Q: What does LDA give for Ti2GeO6 (space group C2, No. 5) (remark: doubtful: it includes the strain energy of another functional's geometry)?
A: The ΔE_mix vs. P3221 GeO2 and P3221 TiO2 is 2.755 meV atom⁻¹.